the reaction CHCHCCHCCH* → CHCCHCCHC* + H* on Rh(100); r²SCAN+rVV10//rev-vdW-DF2 (remark: not checked against measurements); reaction energy with each species adsorbed separately: -0.04 eV
hexagonal La2O3 (P-3m1), Fe on La's site, charge +2, spin 7/2, about Cs symmetry, nucleus: La with 8 O at 2.35 to 2.85 Å, 4.2 Å from the atom with the most spin; HSE (remark: hardly checked against measurements for such a metal; the isotropic part lacks core polarization); ¹³⁹La Fermi contact hyperfine coupling: -3.47 MHz; ¹³⁹La dipolar hyperfine term A$_{dip}$ (A∥ = A$_{iso}$ + 2A_dip): -0.11 MHz